- Co₂TaGa (P6₃/mmc): r2SCAN mean Bader charge (Co) -0.67 e, mean Bader charge (Ta) 1.27 e, mean Bader charge (Ga) 0.06 e